r²SCAN run on YMnCo (I41md) finished: ΔEf = 0.06 eV per atom
r²SCAN+rVV10 run on Cs2YbCl4 (I4/mmm) finished: computed lowest direct bandgap = 0.70 eV
r²SCAN+U run on rhombohedral Rb3W2F9 (R3m, rhombohedral) finished: total magnetic moment per atom = 0.00 μB/atom
r²SCAN run on Tl2Ag5O6 (P-31m) finished: computed VBM–CBM gap = 0.00 eV
r²SCAN+U run on rhombohedral NiMnAl2O6 (R3, rhombohedral) finished: ρ = 4.88 g/cm^3, energy above the convex hull of competing phases = 32 meV per atom
PBE run on rhombohedral Mg3Nb2O8 (R-3m, rhombohedral) finished: total magnetic moment per atom = 0.00 μB/atom
PBEsol+U+V run on Li4CoFe3O8 (P1), element: Fe finished: mean U_LR = 5.98 eV, average metal–ligand intersite Hubbard V from linear response = 1.29 eV, d-state share of the valence band edge calculated with PBEsol+U+V = 22 %
r²SCAN+U run on monoclinic Ca3Co2O6 (C2/c, monoclinic) finished: ρ = 4.52 g/cm^3, energy above the convex hull of competing phases = 31 meV per atom